Calculated properties

At the HSE06 on r2SCAN geometries level, an H atom (neighbours Zn at 1.67 Å (which has 2 O), Ga at 1.79 Å (4 O); nearest O at 2.55 and 2.56 Å) at an O vacancy with one H 2.5 Å away (charge -1; as H on metal; the missing O was bonded to 1 Ga and 3 Zn; the metals nearest to the vacant site are Ga at 1.6 Å, Zn at 1.6 Å, Zn at 1.7 Å, Zn at 2.5 Å and Ga at 3.2 Å) in amorphous Ga-Zn mixed oxide with a molar Ga-to-Zn ratio of 1:5 (remark: such values missed their lab check, which had only other elements; a learned potential made the glass; metals trap two of the electrons, and in HSE06 such forms are almost never as stable as charge +1) shows a quadrupole coupling C_Q of ²H of 0.072 MHz and a field-gradient asymmetry η of 0.24.